orthorhombic PdV2 in Fmmm was studied in r²SCAN, where its width of the energy window where the principal components of Re ε differ in sign equals 0.00 eV, its CIELAB chroma equals 1, its lightness L* equals 82, its CIE a* equals 1, its color coordinate b* equals 1 and its lowest plasma energy ħω_p over all polarisations equals 4.60 eV. orthorhombic OsSiZr in Pnma was studied in r²SCAN, where its width of the energy window where the principal components of Re ε differ in sign equals 0.00 eV, its CIELAB chroma equals 1, its lightness L* equals 75, its CIE a* equals 1, its color coordinate b* equals 1 and its solar-weighted absorptance of a planar surface equals 50 %. BaPdGe in P213 was studied in r²SCAN, where its width of the energy window where the principal components of Re ε differ in sign equals 0.00 eV, its CIELAB chroma equals 4, its lightness L* equals 76, its CIE a* equals -4, its color coordinate b* equals 2 and its lowest plasma energy ħω_p over all polarisations equals 2.14 eV. tetragonal GaInPt in P4/nmm was studied in r²SCAN, where its width of the energy window where the principal components of Re ε differ in sign equals 0.00 eV, its CIELAB chroma equals 29, its lightness L* equals 85, its CIE a* equals 2, its color coordinate b* equals 29 and its lowest plasma energy ħω_p over all polarisations equals 7.36 eV.